tetragonal BaAu2Ga2 in No. 129 / MACE-MPA-0 (machine-learned potential) / bulk modulus K: 55 GPa
tetragonal Ta5VAu2 in No. 115 / DFT (r2SCAN) / mean atomic volume: 17.3 Å^3/atom
orthorhombic TaNbMn2Fe2 in No. 44, superlattice with a 1 + 1 repeat / PET-OMat-S (machine-learned potential) / Debye temperature ΘD from the average sound velocity: 368.0 K
SrMg2Au in Cmcm / DFT (r2SCAN) / E_form: -0.51 eV/atom
ScCo2AlGa in Cmme, 2 + 2 superlattice / DFT-PBEsol / mean atomic volume: 14.8 Å^3/atom
orthorhombic IrCd2Sn2 in No. 41, superlattice with a 1 + 1 repeat / hybrid DFT (HSE06) (remark: doubtful: it includes the strain energy of another functional's geometry) / E_form: -0.02 eV/atom
trigonal Mg2Ag3In in No. 164 / r²SCAN+SOC (remark: doubtful: it includes the strain energy of another functional's geometry) / E_form: -0.18 eV/atom
YLuTa2N4 in P-3m1, 3 + 3 superlattice / DFT (r2SCAN) / DOS near EF (about ±0.4 eV): 0.029 states/eV per atom